[CeF(OH)(H2O)6]²⁺(aq), square antiprismatic, singlet by ωB97M-V/SMD//B3LYP-D4 with no outer waters => HOMO level -11.699 eV, LUMO eigenvalue (state may have diffuse character) -1.877 eV, solvation energy from a continuum solvent model -1019.5 kJ mol⁻¹, dipole moment relative to the centre of mass 17.94 D
[Zn(C2O4)(OH)(H2O)2]⁻(aq), distorted trigonal bipyramidal, singlet, ligand bound by 2 carboxyl O; ligand, in any protonation state: oxalate by ωB97M-V/SMD//B3LYP-D4 with no outer waters => HOMO level -9.631 eV, LUMO eigenvalue (state may have diffuse character) 0.599 eV, solvation energy from a continuum solvent model -406.9 kJ mol⁻¹, dipole moment relative to the centre of mass 18.46 D
[Cu(C6H5O)(H2O)5]+ (solvent: water), octahedral, doublet, ligand bound by 1 phenolic O; ligand, in any protonation state: phenolate by ωB97M-V/SMD//B3LYP-D4 with no outer waters => HOMO level -8.248 eV, LUMO eigenvalue (state may have diffuse character) -0.829 eV, solvation energy from a continuum solvent model -330.9 kJ mol⁻¹, dipole moment relative to the centre of mass 11.88 D
[Fe(CN)5(H2O)]²⁻(aq), octahedral, doublet, ligand bound by 5 C; ligand, in any protonation state: cyanide by ωB97M-V/SMD//B3LYP-D4 with no outer waters => HOMO level -9.977 eV, LUMO eigenvalue (state may have diffuse character) -0.662 eV, solvation energy from a continuum solvent model -699.1 kJ mol⁻¹, dipole moment relative to the centre of mass 11.11 D
aqueous [Ag(C6H5N3)(H2O)3]⁺, roughly tetrahedral, singlet, ligand bound by 1 ring N, protonated at ring N; ligand, in any protonation state: benzotriazole by ωB97M-V/SMD//B3LYP-D4 with no outer waters (remark: a structure keeps a stray imaginary mode) => HOMO level -9.238 eV, LUMO eigenvalue (state may have diffuse character) 0.199 eV, solvation energy from a continuum solvent model -263.2 kJ mol⁻¹, dipole moment relative to the centre of mass 6.47 D
aqueous [Zn(CH3O3S)(H2O)5]⁺, octahedral, singlet, ligand bound by 1 sulfuryl O; ligand, in any protonation state: methanesulfonate by ωB97M-V/SMD//B3LYP-D4 with no outer waters => HOMO level -10.612 eV, LUMO eigenvalue (state may have diffuse character) 0.390 eV, solvation energy from a continuum solvent model -373.4 kJ mol⁻¹, dipole moment relative to the centre of mass 14.86 D
[Cr(NH3)5(H2O)]3+ in water, octahedral, S = 3/2 by ωB97M-V/SMD//B3LYP-D4 with no outer waters => HOMO level -11.892 eV, LUMO eigenvalue (state may have diffuse character) 0.226 eV, solvation energy from a continuum solvent model -1830.9 kJ mol⁻¹, dipole moment relative to the centre of mass 1.52 D
aqueous [Co(HO2)(H2O)5]⁺, octahedral, quartet, ligand bound by 1 O, protonated at O; ligand, in any protonation state: peroxide by ωB97M-V/SMD//B3LYP-D4 with no outer waters => HOMO level -9.130 eV, LUMO eigenvalue (state may have diffuse character) 0.480 eV, solvation energy from a continuum solvent model -349.9 kJ mol⁻¹, dipole moment relative to the centre of mass 8.76 D
aqueous C6H6NO2⁺, singlet, protonated at carboxyl O and ring N; ligand, in any protonation state: picolinate by ωB97M-V/SMD//B3LYP-D4 with no outer waters => HOMO level -10.840 eV, LUMO eigenvalue (state may have diffuse character) -0.803 eV, solvation energy from a continuum solvent model -257.7 kJ mol⁻¹, dipole moment relative to the centre of mass 5.08 D
[Ba(C2H6O7P2)(H2O)6] in water, distorted capped square antiprismatic, singlet, ligand bound by 1 alcohol OH and 2 phosphoryl O, protonated at coordinated alcohol O and phosphoryl O ×2; ligand, in any protonation state: 1-hydroxyethane-1,1-diphosphonate by ωB97M-V/SMD//B3LYP-D4 with no outer waters => HOMO level -9.680 eV, LUMO eigenvalue (state may have diffuse character) 0.303 eV, solvation energy from a continuum solvent model -339.9 kJ mol⁻¹, total dipole μ_tot 30.73 D
[WO2(C2O4)(OH)(H2O)]⁻(aq), distorted octahedral, singlet, ligand bound by 2 carboxyl O; ligand, in any protonation state: oxalate by ωB97M-V/SMD//B3LYP-D4 with no outer waters => HOMO level -10.211 eV, LUMO eigenvalue (state may have diffuse character) 0.418 eV, solvation energy from a continuum solvent model -290.1 kJ mol⁻¹, dipole moment relative to the centre of mass 10.99 D
[Fe(NH3)6]²⁺(aq), oct., mult. = 5 by ωB97M-V/SMD//B3LYP-D4 with no outer waters => HOMO level -7.996 eV, LUMO eigenvalue (state may have diffuse character) 0.743 eV, solvation energy from a continuum solvent model -769.3 kJ mol⁻¹, dipole moment relative to the centre of mass 0.09 D
[Zn(C2H4NO2)(H2O)4]+ (solvent: water), octahedral, singlet, ligand bound by 1 amine N and 1 carboxyl O; ligand, in any protonation state: glycinate by ωB97M-V/SMD//B3LYP-D4 with no outer waters => HOMO level -9.954 eV, LUMO eigenvalue (state may have diffuse character) 0.425 eV, solvation energy from a continuum solvent model -431.0 kJ mol⁻¹, dipole moment relative to the centre of mass 19.62 D
[FeF2(H2O)4] in water, oct., mult. = 5 by ωB97M-V/SMD//B3LYP-D4 with no outer waters => HOMO level -7.978 eV, LUMO eigenvalue (state may have diffuse character) 0.596 eV, solvation energy from a continuum solvent model -181.0 kJ mol⁻¹, total dipole μ_tot 4.96 D
aqueous [AlCl2(H2O)4]⁺, octahedral, singlet by ωB97M-V/SMD//B3LYP-D4 with no outer waters (remark: a structure keeps a stray imaginary mode) => HOMO level -10.861 eV, LUMO eigenvalue (state may have diffuse character) 0.324 eV, solvation energy from a continuum solvent model -336.6 kJ mol⁻¹, dipole moment relative to the centre of mass 3.99 D
aqueous [Co(NH2OH)2(H2O)4]²⁺, octahedral, quartet, ligand bound by 1 O on N and 1 amine N, protonated at O on N and amine N; ligand, in any protonation state: hydroxylamine by ωB97M-V/SMD//B3LYP-D4 with no outer waters => HOMO level -9.852 eV, LUMO eigenvalue (state may have diffuse character) 0.424 eV, solvation energy from a continuum solvent model -902.7 kJ mol⁻¹, dipole moment relative to the centre of mass 9.82 D
[NbO(NH3)(OH)3(H2O)] in water, distorted octahedron, spin multiplicity 1 by ωB97M-V/SMD//B3LYP-D4 with no outer waters => HOMO level -10.662 eV, LUMO eigenvalue (state may have diffuse character) 0.669 eV, solvation energy from a continuum solvent model -144.1 kJ mol⁻¹, total dipole μ_tot 11.11 D
aqueous [BiCl4(H2O)2]⁻, octahedral, singlet by ωB97M-V/SMD//B3LYP-D4 with no outer waters => HOMO level -8.899 eV, LUMO eigenvalue (state may have diffuse character) 0.598 eV, solvation energy from a continuum solvent model -263.7 kJ mol⁻¹, dipole moment relative to the centre of mass 9.26 D
[Sn(C2H3N3)(OH)(H2O)2]+ (solvent: water), distorted seesaw, singlet, ligand bound by 1 ring N, protonated at ring N; ligand, in any protonation state: 1,2,4-triazole by ωB97M-V/SMD//B3LYP-D4 with no outer waters => HOMO level -9.411 eV, LUMO eigenvalue (state may have diffuse character) 0.724 eV, solvation energy from a continuum solvent model -284.6 kJ mol⁻¹, dipole moment relative to the centre of mass 10.12 D
[Pb(NH3)3(H2O)2]²⁺(aq), roughly square pyramidal, singlet by ωB97M-V/SMD//B3LYP-D4 with no outer waters => HOMO level -10.142 eV, LUMO eigenvalue (state may have diffuse character) 0.570 eV, solvation energy from a continuum solvent model -862.7 kJ mol⁻¹, dipole moment relative to the centre of mass 8.91 D
[Cu(C2H8N2)(H2O)]+ (solvent: water), distorted trigonal planar, singlet, ligand bound by 2 amine N; ligand, in any protonation state: ethylenediamine by ωB97M-V/SMD//B3LYP-D4 with no outer waters => HOMO level -8.299 eV, LUMO eigenvalue (state may have diffuse character) 0.581 eV, solvation energy from a continuum solvent model -236.1 kJ mol⁻¹, dipole moment relative to the centre of mass 1.74 D
[Sc(NO3)(H2O)5]²⁺(aq), pentagonal bipyramidal, singlet, ligand bound by 2 O; ligand, in any protonation state: nitrate by ωB97M-V/SMD//B3LYP-D4 with no outer waters => HOMO level -11.593 eV, LUMO eigenvalue (state may have diffuse character) 0.091 eV, solvation energy from a continuum solvent model -952.1 kJ mol⁻¹, dipole moment relative to the centre of mass 16.61 D
[Mg(HO2)(OH)(H2O)3] in water, trigonal bipyramidal, singlet, ligand bound by 1 O, protonated at O; ligand, in any protonation state: peroxide by ωB97M-V/SMD//B3LYP-D4 with no outer waters => HOMO level -9.213 eV, LUMO eigenvalue (state may have diffuse character) 0.643 eV, solvation energy from a continuum solvent model -210.0 kJ mol⁻¹, total dipole μ_tot 10.29 D
[Ru(C6H5N3)(OH)(H2O)4]²⁺(aq), octahedral, doublet, ligand bound by 1 ring N, protonated at ring N; ligand, in any protonation state: benzotriazole by ωB97M-V/SMD//B3LYP-D4 with no outer waters => HOMO level -9.112 eV, LUMO eigenvalue (state may have diffuse character) -0.853 eV, solvation energy from a continuum solvent model -831.9 kJ mol⁻¹, dipole moment relative to the centre of mass 10.56 D
[Al(CH3O3S)(H2O)5]²⁺(aq), octahedral, singlet, ligand bound by 1 sulfuryl O; ligand, in any protonation state: methanesulfonate by ωB97M-V/SMD//B3LYP-D4 with no outer waters => HOMO level -11.218 eV, LUMO eigenvalue (state may have diffuse character) 0.271 eV, solvation energy from a continuum solvent model -1074.9 kJ mol⁻¹, dipole moment relative to the centre of mass 27.30 D
aqueous [YF4(OH)(H2O)2]²⁻, pentagonal bipyramidal, singlet by ωB97M-V/SMD//B3LYP-D4 with no outer waters => HOMO level -9.919 eV, LUMO eigenvalue (state may have diffuse character) 0.761 eV, solvation energy from a continuum solvent model -880.3 kJ mol⁻¹, dipole moment relative to the centre of mass 4.96 D
aqueous [VOF2(H2O)3], distorted octahedral, doublet by ωB97M-V/SMD//B3LYP-D4 with no outer waters => HOMO level -9.583 eV, LUMO eigenvalue (state may have diffuse character) 0.583 eV, solvation energy from a continuum solvent model -153.9 kJ mol⁻¹, total dipole μ_tot 10.21 D
aqueous [Cd(NO3)(OH)(H2O)4], distorted octahedral, singlet, ligand bound by 1 O; ligand, in any protonation state: nitrate by ωB97M-V/SMD//B3LYP-D4 with no outer waters => HOMO level -10.189 eV, LUMO eigenvalue (state may have diffuse character) 0.435 eV, solvation energy from a continuum solvent model -187.1 kJ mol⁻¹, total dipole μ_tot 18.18 D
aqueous [Ni(C2H4NO2)(H2O)4]⁺, octahedral, triplet, ligand bound by 1 amine N and 1 carboxyl O; ligand, in any protonation state: glycinate by ωB97M-V/SMD//B3LYP-D4 with no outer waters => HOMO level -9.726 eV, LUMO eigenvalue (state may have diffuse character) 0.497 eV, solvation energy from a continuum solvent model -411.3 kJ mol⁻¹, dipole moment relative to the centre of mass 16.74 D
aqueous [MoO(OH)5]²⁻, distorted octahedral, doublet by ωB97M-V/SMD//B3LYP-D4 with no outer waters => HOMO level -7.834 eV, LUMO eigenvalue (state may have diffuse character) 0.939 eV, solvation energy from a continuum solvent model -931.7 kJ mol⁻¹, dipole moment relative to the centre of mass 4.07 D
[Pd(OH)6]²⁻(aq), octahedral structure, 2S + 1 = 1 by ωB97M-V/SMD//B3LYP-D4 with no outer waters => HOMO level -9.741 eV, LUMO eigenvalue (state may have diffuse character) 0.262 eV, solvation energy from a continuum solvent model -934.8 kJ mol⁻¹, dipole moment relative to the centre of mass 0.01 D
[CoCl4]²⁻(aq), tetrahedral, quartet by ωB97M-V/SMD//B3LYP-D4 with no outer waters => HOMO level -9.152 eV, LUMO eigenvalue (state may have diffuse character) 0.966 eV, solvation energy from a continuum solvent model -702.9 kJ mol⁻¹, dipole moment relative to the centre of mass 0.01 D